When a Si dangling bond (backed by three Si, a centre of the Pb family) (charge +1; 1.3 Å into the Si from the interface; nearest its centre are Si at 0.0 Å, Si at 2.3 Å and Si at 2.3 Å) in a stack of SiO2 on Si(110) is calculated with PBEsol on HSE06 geometries (remark: atoms' shifts narrowly missed their lab check; one small model of the interface), the initial-state Si 2p BE with the defect minus that without it, for one atom 3.5 Å from the defect center is 0.44 eV, the initial-state Si 2p BE with the defect minus that without it, for one atom 3.6 Å from the defect center is 0.42 eV, the initial-state Si 2p BE with the defect minus that without it, for one atom 3.8 Å from the defect center is 0.41 eV, the defect-induced initial-state Si 2p binding-energy shift averaged over 2 atoms 3.9 Å from the defect center (lower-valued of 2 site types at that distance) is 0.33 eV, the initial-state Si 2p core-level shift (CLS) in binding energy due to the defect for a single atom at 3.9 Å from its centre (higher in value of 2 inequivalent sites there) is 0.42 eV and the average initial-state Si 2p BE shift due to the defect for 2 atoms 4.1 Å from its center is 0.30 eV.

We ran r2SCAN + Kubo-Greenwood on PBEsol geometries on randomly placed interstitial O atoms in Ir (Fm-3m) (5.8 defects per 100 lattice sites, static lattice, directionally averaged) (remark: not checked against measurements) and found that its electrical resistivity in the T → 0 limit is 28.3 μΩ cm and its residual resistivity per unit defect concentration is 4.9 μΩ cm per % of sites.